## Cs2AgCoI6 [P-3m1]
r2SCAN meta-GGA results
mean electron mass: 1.18 electron masses

## Cu5Se2O [P21/m]
SG4 results
density of states within about 0.4 eV of the Fermi level: 0.382 states/eV per atom

## Nb4BaO6 [P4/mmm, #123], lead at the niobium position (Pb_Nb) (5-fold site), on 1 of 16 sublattice sites
DFT-LDA results
remark: doubtful: it includes the strain energy of another functional's geometry
substitution energy: 5.35 eV

## InBN2(110) slab [I-42d, #122], 9.5-Å-thick slab
DFT (PBEsol) results
surface energy: 1.34 J/m²

## NiPt3Fe4(110) slab [P4/mmm, #123], 5.6-Å-thick slab
DFT (PBEsol) results
work function: 5.07 eV

## TlFr4Br5(110) slab [I4, #79], 16.0-Å-thick slab
HSE06 hybrid DFT results
theoretical smallest direct gap: 4.649 eV

## CuAu2Y3Mg3 [P-62m, #189]
SCAN+rVV10 results
remark: doubtful: it includes the strain energy of another functional's geometry
energy of formation: -0.72 eV per atom

## CaAg2GeS4 [I222], (100) surface, 6.8 Å film
rev-vdW-DF2 results
remark: doubtful: it includes the strain energy of another functional's geometry
surface energy: 0.34 J/m²

## AlFe8Nb2Ta [P3m1, #156], copper at the iron position (Cu_Fe) (site 2 of 4), on 1 of 24 sublattice sites
r2SCAN meta-GGA results
lattice constant a: 4.830 Å
lattice constant c: 7.888 Å
mean distance from the doped site to its 12 nearest neighbours: 2.635 Å
change in volume per atom: -0.273 %

## Hf2TiS4Se2 [Cm]
PET-MAD-S 1.6 (machine-learned potential) results
remark: doubtful: it includes the strain energy of another functional's geometry
energy of formation: -1.63 eV per atom

## BiInSc4N2(11-20) slab [P-6m2, #187], 4.9-Å-thick slab
DFT-LDA results
work function: 3.72 eV

## CoRh5 [P-3m1, #164]
HSE06 hybrid DFT results
remark: doubtful: it includes the strain energy of another functional's geometry
energy of formation: -0.04 eV per atom